When the reaction Al(CH3)2ClI* → Al(CH3)2I* + Cl* on Al-terminated D023-ZrAl3(110) is calculated with rev-vdW-DF2, the transition-state Al–Cl bond length for the bond being broken is 2.87 Å, the magnitude of the imaginary vibrational wavenumber at the saddle point, slab kept rigid is 59 cm^-1, the total net Bader charge of the adsorbed species in the TS geometry is -0.92 e and the ZPVE correction to the forward barrier height is -0.01 eV. We ran rev-vdW-DF2 on the Cl-transfer step from adsorbed AlCl3 to the Ni(111) surface, AlCl3* → AlCl2* + Cl* (remark: it probably has a faster way to split; DFT didn't follow the whole path) and found that its transition-state Al–Cl bond length for the bond being broken is 2.34 Å, its magnitude of the imaginary vibrational wavenumber at the saddle point, slab kept rigid is 11 cm^-1, its total net Bader charge of the adsorbed species in the TS geometry is 0.09 e and its ZPVE correction to the forward barrier height is -0.01 eV.